Calculated properties

* the reactant complex of the gas-phase protolysis W(OH)2Br3 + H2O → W(OH)3Br2 + HBr, doublet: ωB97X-D3(BJ) r_W–Br (bond cleaved in the reaction) 2.59 Å, W–Br Mayer BO (bond cleaved in the reaction) 0.80, r_H–O (bond cleaved in the reaction) 0.97 Å, H–O Mayer BO (bond cleaved in the reaction) 0.94, d(W–O) for the bond formed by the reaction 2.27 Å, W-O Mayer bond order (bond formed by the reaction) 0.36
* a shorted capacitor of polar (Pca21) Hf0.5Zr0.5O2 (111) between Ru(0001) electrodes, 6 cation planes thick, ordered alloy, hcp Ru strained to fit the film, abrupt single-domain model, polarization counted from cubic fluorite, with Zn in place of all the outermost cations and 1 O removed for each outermost cation at its top interface, polarized toward the top interface, at the interface that the polarization points away from: r2SCAN+rVV10 (remark: not checked against measurements) N_contacts/A for O(film)–Ru(electrode) 11.0 per nm², min. contact length (film O to electrode Ru) 1.97 Å, average O–Ru contact length (O in the film, Ru in the electrode) 2.18 Å, N_contacts/A for Hf(film)–Ru(electrode) 15.5 per nm², min. contact length (film Hf to electrode Ru) 2.99 Å, average Hf–Ru contact length (Hf in the film, Ru in the electrode) 3.43 Å